1. CaSr2BaSeS3 (space group Pm): optB88-vdW (remark: doubtful) conduction-band effective mass 0.41 m₀
2. double half-Heusler InNi2Ti2Sb: r2SCAN (remark: doubtful) conduction-band effective mass 0.76 m₀
3. Mg3HgSTe3 (space group P3m1): PBEsol conduction-band effective mass 0.09 m₀
4. CaBa2B2SeS5 (space group Cm): PBEsol conduction-band effective mass 0.86 m₀
5. CdMg3O4 (space group P-6m2): r2SCAN-L conduction-band effective mass 0.32 m₀
6. IrCaRbH6 (space group F-43m): N12 conduction-band effective mass 0.71 m₀
7. HgCuAgGeTe4 (space group I-4): HSE06 (remark: doubtful: the gap is so narrow that the bands may be inverted) conduction-band effective mass 0.03 m₀
8. In3ScY2Se6 (space group C2/m): PBEsol (remark: doubtful: it relaxed to a cell whose proportions differ from the given one's by over 8%) conduction-band effective mass 0.65 m₀
9. AgScMnCl6 (space group P312): r2SCAN (remark: doubtful) conduction-band effective mass 1.70 m₀
10. GaAl7Ca2O14 (space group P1): r2SCAN conduction-band effective mass 0.43 m₀
11. AlGaInP2As (space group Cm): vdW-DF3-opt1 conduction-band effective mass 0.09 m₀
12. CaAgRhH6 (space group F-43m): optB88-vdW conduction-band effective mass 0.59 m₀
13. AlGa2As2P (space group Cm): r2SCAN (remark: doubtful) conduction-band effective mass 0.19 m₀
14. CdPbAgNaCl6 (space group R3): PBEsol+D3(BJ) conduction-band effective mass 0.94 m₀
15. HgNa2Cs2Sb2 (space group R-3m): r2SCAN+D3(BJ) conduction-band effective mass 0.30 m₀
16. SnMgCu2S2Se2 (space group C2): r2SCAN conduction-band effective mass 0.11 m₀
17. Ga5P3Sb2 (space group I-4m2): r2SCAN conduction-band effective mass 0.10 m₀
18. Mg4CdZnO6 (space group P-3m1): PBEsol conduction-band effective mass 0.36 m₀
19. AuBa2P (space group Fm-3m): TASK conduction-band effective mass 0.21 m₀
20. Y2SiGeO7 (space group P2_1/m): r2SCAN+D3(BJ)-ATM conduction-band effective mass 0.53 m₀
21. Y2TeSeF2 (space group C2/m): EV93 (remark: doubtful) conduction-band effective mass 0.49 m₀
22. Au2RbCs3Sb2 (space group Pm): r2SCAN+SOC conduction-band effective mass 0.59 m₀
23. RbCsZn2P2 (space group P-3m1): r2SCAN conduction-band effective mass 0.40 m₀
24. CuLi3Cl4 (space group R3m): vdW-DF2 conduction-band effective mass 0.50 m₀
25. ZnBaOSe (space group P6_3mc): SCAN+rVV10 conduction-band effective mass 0.22 m₀
26. SnHgAg2S2TeSe (space group P1): HLE17 conduction-band effective mass 0.10 m₀
27. Al4GeSb2Te (space group I-42m): r2SCAN (remark: doubtful) conduction-band effective mass 0.26 m₀
28. AgInGeTe2S2 (space group C2): PBEsol+D3 conduction-band effective mass 0.36 m₀
29. VNbO5 (space group P2_1/m): SCAN+rVV10 (remark: doubtful: the cell isn't fully relaxed) conduction-band effective mass 1.23 m₀
30. Al8P4As3Sb (space group P3m1): AM05 conduction-band effective mass 0.38 m₀
31. ZnAl2SnO6 (space group R3): r2SCAN+D3(BJ)-ATM conduction-band effective mass 0.36 m₀
32. Al2CuLiO4 (space group R-3m), superlattice with a 1 + 1 repeat: WC conduction-band effective mass 0.53 m₀